Simulation summary

* hafnon (HfSiO₄), Pb atom occupying a Hf lattice site (PbHf): DD-RSH-CAM (remark: a charge may not be stable) luminescence band width at 300 K for capture of a hole by the defect with charge -1 0.77 eV